Simulation summary

compound & space group & theory & calculated band gap [eV] \\
\hline
CsBa2Th2NbO9 & P-3m1 & HSE06 hybrid DFT & 4.5 \\